First-principles data

Task: estimate the r2SCAN result for Pb4Zr3O10 in I4/mmm.
Answer: me* 0.42 m_e

Q: What does r2SCAN give for Ca2Hf3O8 in C2/m?
A: The me* is 0.97 m_e.

Q: What does PBEsol give for La2NbAsO8 in I-4m2?
A: The me* is 0.87 m_e.

Q: What does HISS give for In3AlP3Bi in Cm?
A: The me* is 0.09 m_e.

Task: estimate the rMS-RPBEl result for Ca₃SbIBr₂ in #123.
Answer: me* 0.39 m_e

Task: estimate the r2SCAN result for Ga₂SSe₂ in #44.
Answer: me* 0.20 m_e

Q: What does LDA give for CaSnSeO₆ in #149?
A: The me* is 0.47 m_e.

Task: estimate the PBEsol result for RbN3 in P4/mmm.
Answer: me* 0.62 m_e

Task: estimate the PBEsol result for BaSrAlTaO₆ in #216.
Answer: me* 0.80 m_e

Task: estimate the r2SCAN result for Be₃Hg₂ZnSe₆ in #156.
Answer: me* 0.11 m_e

Q: What does optB86b-vdW give for Na₂Sb₂STe₂Se in #1?
A: The me* is 0.18 m_e.

Q: What does PBEsol give for YScNb₂O₈ in #3 (remark: doubtful)?
A: The me* is 2.76 m_e.

Task: estimate the r2SCAN result for AlBAs₂ in #115 (using the AlBP₂ cell parameters).
Answer: me* 0.40 m_e

Task: estimate the PBEsol result for Mg₃Zn₄Se₇ in #146.
Answer: me* 0.13 m_e

Q: What does HLE17 give for NaKSeS in P3m1?
A: The me* is 0.35 m_e.

Q: What does r2SCAN give for Ca₂Sc₃GaTe₈ in #6?
A: The me* is 0.71 m_e.